DFT results

Compound  Symmetry  System  Theory  Result  observed
LuScRuPt  F$\bar{4}$3m, cubic  -  PBEsol  electron-phonon resistivity at 300 K along the direction of highest conductivity 3.98 micro-ohm cm; ρ$_{max}$/ρ$_{min}$ over crystal directions 1.00; electron-phonon resistivity at 77 K in the Ziman approximation 0.68 micro-ohm cm; phonon-limited temperature coefficient of resistivity α (300 K) 0.359 % per K; Drude relaxation time at 300 K 60.8 fs; PBEsol plasma energy 4.50 eV  -
hexagonal Al$_4$SiC$_4$  -  -  r²SCAN  modulus of rigidity 121.6 GPa; tensile modulus 292 GPa  -
TiWO$_4$  C2/m, monoclinic  wavelength: 633, thickness: 200  PBEsol, from the optical spectrum  plasma frequency ω$_p$ of the free electrons 2.32 eV  -
MgCl$_2$  Pnma, orthorhombic  -  HSE06  theoretical min. direct gap 6.61 eV; density 2.31 g/cm³  MgCl2 (R-3m): band gap 9.2 eV, density 2.3 g/cm³ (298 K)
Ba$_2$CaGa  Cmmm, orthorhombic  -  r²SCAN  enthalpy of formation -0.18 eV atom⁻¹  -
CsCuMgS2  I-4m2  -  r²SCAN  density 3.99 g/cm³; decomposition energy (negative if stable) 8 meV/atom; cohesive energy 3.65 eV atom⁻¹  -
BaNb$_6$O$_{16}$  Amm2, orthorhombic  -  HSE06  theoretical min. direct gap 3.76 eV  -
K2Bi2Ta2WO12  R-3  -  r²SCAN  enthalpy of formation -2.31 eV atom⁻¹  -
Ag$_2$Se  P2$_1$/c, monoclinic  -  r2SCAN+rVV10  magnetic moment per atom 0.00 Bohr magnetons per atom  -
LiCa$_3$Ag$_2$P$_3$  Amm2, orthorhombic  -  HSE06  theoretical min. direct gap 1.18 eV  -
LiLaI2  R-3m  -  PBEsol  thermal pressure coefficient at 300 K (PBEsol) 2.76 MPa/K; adiabatic temperature rise per unit pressure at 300 K (PBEsol) 16.7 K/GPa  -
Nb2NClF6  Pma2  -  r2SCAN+D4  magnetic moment per atom 0.00 Bohr magnetons per atom  -
ScMoN2  P63/mmc  -  r²SCAN  volume per atom 10.6 Å^3/atom  -
BeSiS  Pnma  -  HSE06  theoretical min. direct gap 1.81 eV  -
Cu$_3$VO$_4$  Cm, monoclinic  -  r²SCAN  density 5.66 g/cm³; decomposition energy (negative if stable) 33 meV/atom; cohesive energy 4.82 eV atom⁻¹  -
CsMnSb  P4/nmm, tetragonal  -  HSE06  theoretical min. direct gap 1.40 eV  -